First-principles data

r2SCAN+rVV10 with HSE06 band edges run on hexagonal C(0001) contact to cubic SiGe(110) (remark: this method failed a lab check: a barrier's change between two metals on one substrate) finished: n-type barrier height = 0.96 eV, p-type barrier height = 0.05 eV
r2SCAN with HSE06 band edges run on Ga₂AsP(001)/ZrRh₃ interface (remark: this method failed its lab check) finished: n-type barrier height = 1.01 eV, p-type barrier height = 0.80 eV
r2SCAN with HSE06 band edges run on 6H-SiC(000-1)/Mo interface (remark: this method failed its lab check) finished: n-type barrier height = 0.85 eV, p-type barrier height = 2.06 eV [observed: Mo on SiC (6H): Schottky barrier for electrons 0.7 eV (300 K, n-type, C-V), Schottky barrier for holes 1.6 eV (300 K, p-type, I-V)]
r2SCAN with HSE06 band edges run on Ge(111)/Ta₂B interface (remark: this method failed its lab check) finished: n-type barrier height = 0.51 eV, p-type barrier height = 0.15 eV
r2SCAN+rVV10 with HSE06 band edges run on monolayer MoSe2 on HfSiS (remark: this method failed a lab check: a barrier's change between two contacts, against spectra) finished: n-type barrier height = 0.954 eV, p-type barrier height = 0.851 eV
r2SCAN with HSE06 band edges run on CdTe(001)/LaPt₂ interface (remark: this method failed its lab check) finished: n-type barrier height = 0.37 eV, p-type barrier height = 0.87 eV
r2SCAN with HSE06 band edges run on InGaP₂(110)/LaSe interface (remark: this method failed its lab check) finished: n-type barrier height = 1.07 eV, p-type barrier height = 0.67 eV
r2SCAN with HSE06 band edges run on InGaAs₂(001)/VNi₃ interface (remark: this method failed its lab check) finished: n-type barrier height = -0.02 eV, p-type barrier height = 0.54 eV
r2SCAN+rVV10 with HSE06 band edges run on orthorhombic NbB(010) contact to perovskite YScO₃(001) (remark: this method failed a lab check: a barrier's change between two metals on one substrate) finished: n-type barrier height = 2.12 eV, p-type barrier height = 4.18 eV
r2SCAN with hybrid band edges run on a-Al₀.₉Zn₀.₁O₁.₂₄N₀.₁₄/4H-SiC stack (remark: a learned potential made the glass; this method failed a lab check: barrier for electrons) finished: conduction band discontinuity ΔE_c (positive if higher in Al₀.₉Zn₀.₁O₁.₂₄N₀.₁₄) = 0.746 eV
r2SCAN with HSE06 band edges run on PdSb on ZnTe(001) (remark: this method failed its lab check) finished: n-type barrier height = 1.26 eV, p-type barrier height = 0.70 eV
r2SCAN+rVV10 with HSE06 band edges run on cubic TiIr₃(111) contact to rhombohedral AlF₃(0001) (remark: this method failed a lab check: a barrier's change between two metals on one substrate) finished: n-type barrier height = 3.84 eV, p-type barrier height = 6.91 eV
r2SCAN+rVV10 with HSE06 band edges run on tetragonal TaO₂(100) contact to monoclinic InTaO₄(010) (remark: this method failed a lab check: a barrier's change between two metals on one substrate) finished: n-type barrier height = 0.60 eV, p-type barrier height = 4.76 eV
r2SCAN with HSE06 band edges run on NiSi2 on SiGe(110) finished: n-type barrier height = 0.63 eV, p-type barrier height = 0.41 eV
r2SCAN+rVV10 with HSE06 band edges run on trigonal Sb₂Te(0001) contact to tetragonal FeGa₃(111) (remark: this method failed a lab check: a barrier's change between two metals on one substrate) finished: n-type barrier height = 0.29 eV, p-type barrier height = 0.63 eV
r2SCAN with HSE06 band edges run on Ti5Si3 on CdSe(10-10) (remark: this method failed a lab check: a barrier's change between two contacts on one III–V crystal; this method failed a lab check: a barrier's change between two nitrides or other such compounds on Si or Ge) finished: n-type barrier height = -0.09 eV, p-type barrier height = 1.51 eV